DFT results

Formula & Symmetry & System & Functional & Remark & Result \\
\hline
Cd4HgSe5 & I-4m2 & - & hybrid DFT (HSE06) & - & computed smallest valence-to-conduction band gap at the same k-point 1.081 eV \\
La₂SiBr₂ & P3̄m1, #164 & Hf_La, 1-in-18 replacement & DFT (LDA) & - & computed HOMO-LUMO gap 0.000 eV \\
RuPt₂CuAl₈ & P422, #89 & neutral V_Pt (next to 8 Al and 2 Cu), 24-atom supercell & DFT (r2SCAN) & - & DOS within ~0.4 eV of EF 0.403 states/eV per atom \\
Y₃PtAu₂In₃ & P6̄2m, #189 & (101̄0) face, film 19.9 angstroms in thickness & vdW-DF3-opt1 & doubtful: it includes the strain energy of another functional's geometry & surface energy σ 1.52 J/m² \\
BaPd₂Au & R3̄m, #166 & (101̄0) face, film 8.0 angstroms in thickness & hybrid DFT (HSE06) & - & DOS within ~0.2 eV of EF 0.340 states/eV per atom \\
PuAl4 & Imma & (100) surface, 4.4 Å film & DFT-PBEsol & not the ground state & surface energy σ 1.38 J/m² \\
Fe5Pt2PdNi2 & Pmmm & (110) surface, 6.4 Å film & hybrid DFT (HSE06) & - & computed E_gap 0.00 eV \\
SrCaZn2Si2 & P-3m1 & neutral Zn-on-Si antisite, 24-atom cell & OFR2 & - & DOS within ~0.4 eV of EF 0.326 states/eV per atom \\
SrTiPd₆ & P4/mmm, #123 & neutral V_Pd (next to 8 Pd and 4 Sr), 32-atom supercell & DFT-PBEsol & - & DOS within ~0.4 eV of EF 0.627 states/eV per atom \\
312 MAX phase Zr₃C₂Sn & - & Sc_Zr (3-fold site), 1-in-18 replacement & HISS & - & DOS within ~0.4 eV of EF 0.204 states/eV per atom \\
Ba₃O & Cmme, #67 & - & SevenNet-0 (machine-learned potential) & doubtful: it relaxed to a cell whose proportions differ from the given one's by over 8% & volume 51.0 Å3/atom \\
La2Ru3Co & R-3m & Ba substituting for La, 1 in 8 & DFT (r2SCAN) & - & substitution energy 1.91 eV \\